Calculated properties

Compound & Space group & System & Theory & Remark & Result \\
\hline
Cu & Fm$\bar{3}$m, no. 225 & Pt solute atom at the (100) surface, stepped (9 $\bar{1}$ 1) surface without reconstruction, 11.4 Å terraces, step edges parallel to [011] and decorated with Pt adatoms 7.6 Å apart & DFT-PBEsol & - & height above the unrelaxed step edge -0.08 Å; offset from the unrelaxed step edge towards the lower terrace 2.46 Å; shortest Pt-Cu distance 2.46 Å \\
chlorine-passivated Si(100)-2×1 surface with one chlorine atom on each dimer atom & - & etch step (*Si)2(*SiCl)Si• + Cl2(g) → (*Si)2(*SiCl)SiCl + Cl(g) (the dangling bond taking Cl from Cl2), lateral cell size: 1.18 nm² & r2SCAN+rVV10 & this method missed its lab check on barriers; a higher saddle may lie on the way; a state is metallic, and so sensitive to the k-mesh; semilocal DFT tends to lower or remove radicals' barriers; the by-product is still bonded & reverse barrier (from the adsorbed products) 2.57 eV; overall barrier (largest rise from any state to a later one, desorption included) 1.06 eV \\
wurtzite CdSe & P6$_{3}$mc, no. 186 & point defect $\mathrm{Rh_{Cd}}$ & DFT-HSE06 & spin-orbit coupling matters here, and is left out; less sure for a partly filled d or f shell & transition level above valence band (+1/0) 0.22 eV; transition level below conduction band (+1/0) 1.37 eV \\
free-standing brookite TiO$_{2}$(111) slab with 4 cation layers & - & 4 adsorbed H$_{2}$O per face per 74 Å² surface unit cell, indices based on a 9.2 × 5.4 × 5.1 Å unit cell & PBEsol on r2SCAN+rVV10 geometries & not checked against measurements; these methods wrongly put other TiO2 phases below rutile & energy relative to the bulk rutile (P42/mnm) phase and free H2O at 0 K -69.5 meV per cation; energy of the crystal that it was cut from relative to the bulk rutile (P42/mnm) phase -41.9 meV per cation \\
SrF2 & Fm-3m & fluorite-type structure, in tension along [100], other stresses relaxed & DFT-PBEsol & past the first instability in r2SCAN & true tensile stress (at 17.5% tensile strain) 17.3 GPa; true tensile stress (at 20% tensile strain) 19.6 GPa; true tensile stress (at 22.5% tensile strain) 21.9 GPa; true tensile stress (at 25% tensile strain) 23.9 GPa; true tensile stress (at 27.5% tensile strain) 25.9 GPa; true tensile stress (at 30% tensile strain) 27.7 GPa \\
β-Si$_{3}$N$_{4}$ (0001) with surface densities of 6.0 nm⁻² for NH$_{2}$ and 6.0 nm⁻² for NH & - & C atom (in a molecule with no bond to the surface; bonded to 2 H, O and C; one of 3 alike) of intact adsorbed (3-aminopropyl)triethoxysilane, adsorbed at an areal density of 0.67/nm² & r2SCAN+rVV10 & - & bond length C-H 1.10 Å; bond length C-O 1.43 Å; bond length C-C 1.51 Å; height above the adsorbate-free surface's top heavy atom 2.8 Å \\
aqueous reaction of HF with B(OH)$_{2}$-OSi(OH)$_{3}$ (a model cluster for borosilicate glass) that breaks the B–O bond & - & 1 M etchant, 2 more waters treated explicitly, associative channel & ωB97M-V/C-PCM//B3LYP-D4 & this method missed its lab check & Gibbs energy barrier at 25 °C (largest rise from the reactants or any minimum reached first) 62.4 kJ/mol; log10 of the Eyring rate per bond in s⁻¹ (25 °C, 1 mol/L of etchant) 1.9 \\
InGaZnO4 & P2/m & N on O's site next to W on In's site, Ga and Zn ordered in rows, charge +1, spin 1/2, on the In site with 6 O at a mean 2.19 Å and the O site with 1 Ga and 3 In at a mean 2.15 Å, about Cs symmetry & r2SCAN on HSE06 geometries & sensitive to the k-mesh & net spin on all the Ga atoms 0.00 electrons; net spin on all the In atoms 0.05 electrons; net spin on all the N atoms -0.03 electrons; net spin on all the O atoms 0.22 electrons; net spin on all the W atoms 0.75 electrons; net spin on all the Zn atoms 0.01 electrons \\
the reaction Ir(acac)(CO)2* → Ir(acac)(CO)* + CO* on Ir(111) precovered with 7.4 O per nm² & - & 1.61 nm² cell, acac: acetylacetonate & harmonic transition-state theory on optB88-vdW//rev-vdW-DF2 & the same calculation in rev-vdW-DF2 missed its lab check on clean surfaces' barriers; may be too fast, as any rise to the separated fragments isn't counted & log10 of the forward rate constant in s⁻¹ (200 °C) 7.3; log10 of the forward rate constant in s⁻¹ (300 °C) 8.2; log10 of the forward rate constant in s⁻¹ (400 °C) 8.9; log10 of the reaction probability per collision from the gas (300 °C, if the layer doesn't block it) 0.0 \\
zinc blende AlN co-doped with 12.5% Li and 12.5% Ta on the cation sites & - & no applied stress, one SQS realization with cell contents Al$_{36}$Li$_{6}$Ta$_{6}$N$_{48}$ & HSE06 on r2SCAN+rVV10 geometries & this method missed its lab check & theoretical band gap (counting any defect levels) 1.69 eV \\
free-standing (001) slab of monoclinic (P21/c) HfO$_{2}$ with 6 cation layers & - & p(2×1), clean surfaces, 1 Y on Hf sites plus 1 H interstitial per 53 Å², dopants in the top cation layer & PBEsol on r2SCAN+rVV10 geometries & the same calculation in r2SCAN+rVV10 missed its lab check & segregation energy from the film's middle (negative if favorable) -1.880 eV per Y \\
HCOOH* → HCOO* + H* on Rh(211) already carrying 5.6 × 10¹⁴ Cl adatoms/cm² & - & periodic surface cell of 1.07 square nanometres & harmonic transition-state theory on optB88-vdW//rev-vdW-DF2 & the same calculation in rev-vdW-DF2 missed its lab check on clean surfaces' barriers; any barrier to entering the layer is left out & log10 of the reaction probability per collision from the gas (300 °C, if the layer doesn't block it) -2.3 \\
monoclinic HfO2 & P21/c & Y on Hf's site next to a vacancy of O, on the O site with 3 Hf neighbours at a mean 2.08 Å, net spin 0 μB at charge -1 and 1 μB at charge -2 & DD-r2SCAN & the pair isn't bound at some charges; from an extrapolated curve; such values missed their lab check & relaxation energy (charge -2, from the geometry of charge -1) 0.78 eV; Huang Rhys factor (charge -2, from the geometry of charge -1) 19 \\
dissociation of adsorbed CH$_{3}$OH into adsorbed CH$_{3}$O and H on CH$_{2}$CHCH$_{2}$-precovered Mo(321) (2.7 CH$_{2}$CHCH$_{2}$ per nm²) & - & periodic surface cell of 1.11 square nanometres & r2SCAN+rVV10//rev-vdW-DF2 & the same calculation in rev-vdW-DF2 missed its lab check on clean surfaces' barriers; any barrier to entering the layer is left out & energy of the transition state relative to the gas-phase reactant -0.63 eV \\
TiF$_{4}$ on Al-terminated Al$_{3}$Ti(110) with 7.1 preadsorbed CH$_{3}$ per nm² & - & periodic surface cell of 1.4 square nanometres & rev-vdW-DF2 & the layer has a lower arrangement that the search missed; the search may have missed a lower arrangement of the layer; the layer is metastable; a rough estimate, and no saddle & energy to press the molecule through the layer, relative to the gas 0.47 eV \\
gas-phase dissociative ionization e⁻ + Ru(allyl)(CO)$_{2}$ → Ru(CO)$_{2}$ + allyl⁺ + 2 e⁻ & - & - & CCSD(T)//ωB97X-D3(BJ) & not checked against measurements & thermochemical threshold energy at 0 K 11.21 eV \\
Ti & P6$_{3}$/mmc, no. 194 & He–vacancy complex, p(He) = 1 bar, vacancies in thermal equilibrium, compound formation neglected & r2SCAN+rVV10 on rescaled r2SCAN geometries & not checked against measurements & log10 of the solubility in He atoms per host atom (100 °C) -58.9; log10 of the solubility in He atoms per host atom (400 °C) -34.8; log10 of the solubility in He atoms per host atom (800 °C) -23.6 \\
amorphous indium-gallium oxide (3:1 In:Ga) & - & O atom (bonded to 3 In and 1 Ga at 2.04 to 2.24 Å), undefected host, quenched structure no. 6 & DFT-r2SCAN & such values missed their lab check; a learned potential made the glass & quadrupole coupling C_Q of ¹⁷O -2.55 MHz; field-gradient asymmetry η 0.85 \\
the reaction SiH3Cl* → SiH2Cl* + H* on Si-terminated tetragonal WSi2(112) precovered with 18.5 W per nm² & - & 1.24 nm² cell & optB88-vdW//rev-vdW-DF2 & the same calculation in rev-vdW-DF2 missed its lab check on clean surfaces' barriers; the surface itself rearranges; the layer rearranges into a higher form than its reference, and a lower one may exist; the layer is metastable; only an estimate, as no saddle converged; a reactant or product has no intact minimum; the clean surface's value is doubtful; it binds differently on the clean surface & energy of the transition state less that on the clean surface, both relative to the gas -2.59 eV \\
cubic Y$_{2}$O$_{3}$ & - & point defect $\mathrm{Zn_{Y}}$, charge +1, spin 1, on the Y site with 6 O at a mean 2.28 Å, about C2 symmetry, nucleus: Y with 6 O at 2.21 to 2.34 Å, 2.34 Å from the atom with the most spin, mean of 2 alike & DFT-HSE06 & a lower, rearranged state exists; the isotropic part lacks core polarization & isotropic ⁸⁹Y hyperfine coupling a 2.97 MHz; axial ⁸⁹Y hyperfine coupling b (A∥ = a + 2b) -0.06 MHz \\
Mo$_{3}$Si & Pm$\bar{3}$n, no. 223 & point defect $\mathrm{Be_{Si}}$, chemical potentials bounded by the elemental phases or spontaneous vacancy formation, competing compounds not considered & PBEsol on r2SCAN geometries & not checked against measurements & solution energy (Mo-rich, Be from bulk Be) -0.41 eV; solution energy (Si-rich, Be from bulk Be) 1.08 eV \\
gas-phase reaction WBr5 + CH3CH2OH → W(CH3CH2O)Br4 + HBr & - & - & ωB97X-D3(BJ) & - & W-Br distance (reacting bond in the first reactant) 2.39 Å; W-Br Mayer bond order (reacting bond in the first reactant) 1.20; Hirshfeld charge on the W in the first reactant 0.39 e; H-O distance (reacting bond in the second reactant) 0.96 Å; H-O Mayer bond order (reacting bond in the second reactant) 0.98 \\
4H-SiC & - & point defect $\mathrm{Pd_{C}}$, 4H, C h-site, charge state 0, isotropic average & PBEsol (partly with r2SCAN force constants) + T-matrix and Boltzmann transport & the same calculation in r2SCAN missed its lab check; rough, as it's largely extrapolated to long waves; from a small supercell, whose images affect the defect strongly & lattice thermal conductivity at 300 K (1e21 defects/cm³) 39.8 W/(m K) \\
wurtzite GaN & P6$_{3}$mc, no. 186 & $\mathrm{Al_{Ga}}$-$\mathrm{Ca_{Ga}}$ pair, charge +1, spin 1, about C1 symmetry, nucleus: Ga with 4 N at 1.92 to 1.96 Å, 1.96 Å from the atom with the most spin, mean of 2 alike & DFT-HSE06 & - & quadrupole coupling eQVzz/h of ⁶⁹Ga 22.0 MHz; field-gradient asymmetry η 0.29; net spin on the atom (in its Voronoi cell) -0.008 electrons; net s spin on the atom (in its PAW sphere) -0.006 electrons; net p spin on the atom (in its PAW sphere) -0.011 electrons; net d spin on the atom (in its PAW sphere) 0.009 electrons \\
CuAl$_{2}$ & I4/mcm, no. 140 & substrate-free layer, 1.1 nm thick, parallel to the (100) plane, [001] transport at 300 K, 11-atomic-layer slab with two Al-terminated surfaces, each cleaved 1.09 Å above the underlying Al layer, top side carrying an ordered O adlayer of 3.5 × 10¹⁴ atoms/cm², from projections onto atom-centered spheres & DFT-r2SCAN & partly reconstructed from the ideal cut & share of the ballistic conductance (on the adsorbed O) 2.3 %; share of the ballistic conductance (layer 1 from the top, Al) 3.7 %; share of the ballistic conductance (layer 2 from the top, Al) 3.8 %; share of the ballistic conductance (layer 3 from the top, Cu) 16.5 %; share of the ballistic conductance (layer 4 from the top, Al) 6.3 %; share of the ballistic conductance (layer 5 from the top, Al) 7.8 % \\
bare tetragonal SrTiO3(001), SrO-ended & - & ordered monolayer of the alcohol C10H5F17O (R-OH → RO* + H*, R = 1H,1H,2H,2H-perfluorodecyl, H* on a surface anion), areal density 1.65 nm⁻², 1-molecule supercell & BEEF-vdW on rev-vdW-DF2 geometries & not checked against measurements & reaction energy per molecule (from the uncoated surface and the gas, negative if favourable) -2.24 eV \\
rock-salt MgO with 1 Sc for Mg and 1 Li for Mg in 16 formula units & - & lowest arrangement found, stress-free, space group I4/mmm, pseudocubic axes a ≤ b ≤ c & DFT-PBEsol & the same calculation in PBEsol on the r2SCAN+rVV10 structure missed its lab check & optical permittivity along a 3.31; optical permittivity along b 3.31; optical permittivity along c 3.32 \\
step AlCl3* → AlCl2* + Cl* on Cl-precovered IrAl(110) (Al/Ir termination, 7.8 Cl nm⁻²) & - & supercell area of 1.02 nm² & harmonic transition-state theory on r2SCAN+rVV10//rev-vdW-DF2 & the same calculation in rev-vdW-DF2 missed its lab check on clean surfaces' barriers; an adsorbed state may be short-lived; it may split as it lands; the layer rearranges into a higher form than its reference, and a lower one may exist; only an estimate, as no saddle converged; may be too fast, as any rise to the separated fragments isn't counted; the reactant is unbound in this method, so this means little & log10 of the forward rate constant in s⁻¹ (200 °C) 8.1; log10 of the forward rate constant in s⁻¹ (300 °C) 8.9; log10 of the forward rate constant in s⁻¹ (400 °C) 9.4 \\
(101) surface of ZnF$_{2}$ & - & top Zn atom (originally bonded to 5 F) carrying 1 Cl (the surface has 1 F fewer), in-plane supercell area: 1.32 nm2 & r2SCAN+rVV10 & - & Bader charge of the Zn atom 1.44 e; outward displacement of the Zn atom 0.04 Å; length of the Zn atom's shortest bond to the surface 1.95 Å; number of the Zn atom's remaining bonds to the surface 4 \\
O vacancy near the interface of SiO$_{2}$ on Si-strained Si$_{0.5}$Ge$_{0.5}$(001) & - & 2.0 Å into the amorphous SiO2 from interface 1, total charge +1, reaction: among the atoms of Si-H-Si, a step that breaks Si-H and forms Si-Si and O-H & r2SCAN + harmonic transition-state theory & one path at one site in one model; a more direct path may be much lower; only H's modes are counted; no tunnelling; not checked against measurements & kinetic isotope effect on the forward rate, hydrogen over deuterium (at 125 °C) 2.0; kinetic isotope effect on the forward rate, hydrogen over deuterium (at 400 °C) 1.6 \\
the reaction Ru(CH2CHCHCH2)(PhEt)* → Ru(cyclo[C(CH2CH2)CHCHCHCHCH])(CH2CHCHCH2)* + H* on Ru(10-15) precovered with 5.9 NH per nm² & - & 1.69 nm² cell, PhEt: ethylbenzene & optB88-vdW//rev-vdW-DF2 & the same calculation in rev-vdW-DF2 missed its lab check on clean surfaces' barriers; the barrier may be far too high, as the path may not begin at the reactant's lowest pose; the layer rearranges into a higher form than its reference, and a lower one may exist; the search may have missed a lower arrangement of the layer & energy of the transition state relative to the gas-phase reactant -1.83 eV \\
amorphous indium-zinc oxide (1:3 In:Zn) & - & O atom (bonded to 2 In and 2 Zn; 3.88 Å from the defect) at interstitial H (charge -1; as a hydroxyl; nearest metals Zn at 2.4 Å, Zn at 2.4 Å, Zn at 2.7 Å, Zn at 2.8 Å and Zn at 2.9 Å) & LAK on r2SCAN geometries & such values missed their lab check; a learned potential made the glass; it may ionize in a larger cell; metals trap two of the electrons, and in HSE06 such forms are almost never as stable as charge +1; includes a lasting rearrangement of the glass & quadrupole coupling C_Q of ¹⁷O 0.96 MHz \\